compound & system & theory & remark & log10 of the uptake rate ratio of Ru(0001) to Al$_2$O$_3$ at 150 °C & log10 of the uptake rate ratio of Ru(0001) to Al$_2$O$_3$ at 250 °C & log10 of the uptake rate ratio of Ru(0001) to Al$_2$O$_3$ at 350 °C \\
\hline
clean Ru(0001) surface versus an a-Al$_2$O$_3$ surface with 7.2 OH groups per nm² & initial uptake of isopropoxodimethylaluminium after the inhibitor aniline (100 Pa; a layer with a one-molecule gap in each cell wherever it stays), precursor supplied at 10 Pa & transition-state theory on rev-vdW-DF2//r2SCAN+rVV10 (no better than guessing on published processes) & this method missed its lab check on sticking probabilities; first steps on ideal surfaces, not a film's selectivity; one patch of a glass that a learned potential made; the slab has a lower form; this approach missed its lab check on selectivity; uptake on Ru(0001) may be too high & 0.0 & 0.0 & -0.7 \\